4H-SiC in P63mc, K on C's site, on the 2b site with 4 Si neighbours at a mean 1.88 Å | DD-RSH-CAM | nearest-neighbor K-Si distance (charge state -1) 2.69 Å | Δr(K) from the lattice site, q = -1 0.05 Å | nearest-neighbor K-Si distance (charge state -2) 2.70 Å | Δr(K) from the lattice site, q = -2 0.06 Å